ωB97X-D3(BJ) gives the insertion reaction RhH(CO)4 + SiHCl → Rh(SiH2Cl)(CO)4 in the gas phase a change in entropy from reactants to products at 298 K and 1 bar of -170.7 J/(mol K) and a ΔZPE_rxn of 11.5 kJ mol⁻¹.
ωB97X-D3(BJ) gives the reaction of RuF5 with CH3CH2OH to form Ru(CH3CH2O)F4 and HF in the gas phase a change in entropy from reactants to products at 298 K and 1 bar of -21.6 J/(mol K) and a ΔZPE_rxn of -6.5 kJ mol⁻¹.
ωB97X-D3(BJ) predicts that the reaction of Rh(CH2CHCH2)(CO)2 with CH3SH to form Rh(CH3S)(CO)2 and CH3CHCH2 in the gas phase has a change in entropy from reactants to products at 298 K and 1 bar of 9.0 J/(mol K) and a ΔZPE_rxn of 3.7 kJ mol⁻¹.
ωB97X-D3(BJ) gives the gas-phase ligand exchange WH2Cl4 + AlH3 → WH3Cl3 + AlH2Cl a change in entropy from reactants to products at 298 K and 1 bar of 11.1 J/(mol K) and a ΔZPE_rxn of 8.4 kJ mol⁻¹.
ωB97X-D3(BJ) predicts that the gas-phase protolysis TiCpCl3 + HI → TiCpCl2I + HCl has a change in entropy from reactants to products at 298 K and 1 bar of -6.5 J/(mol K) and a ΔZPE_rxn of 2.2 kJ mol⁻¹.
PBE0-D3(BJ) predicts that the gas-phase reaction [Mg(OMe)2]2 → 2 Mg(OMe)2 (remark: not checked against measurements) has a ΔS(298 K, 1 bar) for the reaction of 146 J/(mol K).
ωB97X-D3(BJ) predicts that the gas-phase insertion RuOF4 + SiCl2 → RuO(SiCl2F)F3 (remark: a species has a lower, rearranged form) has a change in entropy from reactants to products at 298 K and 1 bar of -154.0 J/(mol K) and a ΔZPE_rxn of 5.5 kJ mol⁻¹.
ωB97X-D3(BJ) predicts that the reaction of MoOClI3 with HI to form MoOI4 and HCl in the gas phase has a change in entropy from reactants to products at 298 K and 1 bar of -4.3 J/(mol K) and a ΔZPE_rxn of 0.4 kJ mol⁻¹.
ωB97X-D3(BJ) gives gas-phase ligand exchange between MoO2(CH3)Cl and Al(CH3)3 to form MoO2(CH3)2 and Al(CH3)2Cl a change in entropy from reactants to products at 298 K and 1 bar of 3.0 J/(mol K) and a ΔZPE_rxn of 0.3 kJ mol⁻¹.
ωB97X-D3(BJ) gives the reaction of MoOF4 with CH3OH to form MoO(CH3O)F3 and HF in the gas phase a change in entropy from reactants to products at 298 K and 1 bar of -7.0 J/(mol K).
ωB97X-D3(BJ) gives gas-phase ligand exchange between WOF4 and Al(C2H5)3 to form WO(C2H5)F3 and Al(C2H5)2F a change in entropy from reactants to products at 298 K and 1 bar of 17.0 J/(mol K) and a ΔZPE_rxn of 2.8 kJ mol⁻¹.
ωB97X-D3(BJ) predicts that the reaction of MoO(NH2)2Cl2 with NH3 to form MoO(NH2)3Cl and HCl in the gas phase has a change in entropy from reactants to products at 298 K and 1 bar of -12.1 J/(mol K) and a ΔZPE_rxn of -10.4 kJ mol⁻¹.
ωB97X-D3(BJ) gives the gas-phase silylation Mo((CH3)3CN)2Cl2 + Si2H6 → Mo((CH3)3CN)2(SiH3)Cl + SiH3Cl a change in entropy from reactants to products at 298 K and 1 bar of 4.8 J/(mol K) and a ΔZPE_rxn of 2.6 kJ mol⁻¹.
PBE0-D3(BJ) gives the gas-phase reaction Ti(OMe)3(OSiMe3) → Ti(OMe)3 + OSiMe3 (remark: not checked against measurements) a ΔS(298 K, 1 bar) for the reaction of 190 J/(mol K).
ωB97X-D3(BJ) gives gas-phase ligand exchange between MoF6 and In(CH3)3 to form Mo(CH3)F5 and In(CH3)2F a change in entropy from reactants to products at 298 K and 1 bar of 4.1 J/(mol K) and a ΔZPE_rxn of 6.2 kJ mol⁻¹.
ωB97X-D3(BJ) gives the gas-phase oxidative addition IrCp + H2O → IrHCp(OH) a change in entropy from reactants to products at 298 K and 1 bar of -177.0 J/(mol K) and a ΔZPE_rxn of 9.7 kJ mol⁻¹.
ωB97X-D3(BJ) gives the gas-phase protolysis SiHCl3 + CH3CH2OH → SiHCl2OCH2CH3 + HCl a change in entropy from reactants to products at 298 K and 1 bar of -16.9 J/(mol K) and a ΔZPE_rxn of -9.0 kJ mol⁻¹.
ωB97X-D3(BJ) gives the gas-phase ligand exchange Ni(Me-amd)2 + AlH3 → NiH(Me-amd) + AlH2(Me-amd) (Me-amd: N,N'-dimethylacetamidinate) a change in entropy from reactants to products at 298 K and 1 bar of 59.8 J/(mol K) and a ΔZPE_rxn of 1.9 kJ mol⁻¹.
ωB97X-D3(BJ) predicts that the gas-phase reaction Hf(CH3O)(MeCp)2(CH3) + SiH3NHSiH3 → Hf(N(SiH3)2)(MeCp)2(CH3) + CH3OH (second reactant: a molecular model of an imide bridge; surface modeled: silicon nitride) has a change in entropy from reactants to products at 298 K and 1 bar of -43.2 J/(mol K).
ωB97X-D3(BJ) gives the gas-phase protolysis Rh(EtCp)(CO)2 + N2H4 → Rh(NH2NH)(CO)2 + EtCpH (EtCpH: 1-ethylcyclopentadiene) a change in entropy from reactants to products at 298 K and 1 bar of 17.9 J/(mol K) and a ΔZPE_rxn of -0.9 kJ mol⁻¹.
ωB97X-D3(BJ) predicts that the vapor-phase reaction of the amidinate Ir(Me-amd)(CO) with HI yielding IrH(Me-amd)I(CO) (Me-amd: N,N'-dimethylacetamidinate) has a change in entropy from reactants to products at 298 K and 1 bar of -156.4 J/(mol K) and a ΔZPE_rxn of 11.0 kJ mol⁻¹.
ωB97X-D3(BJ) gives the gas-phase protolysis ScCp3 + HCOOH → Sc(HCOO)Cp2 + CpH a change in entropy from reactants to products at 298 K and 1 bar of 19.3 J/(mol K).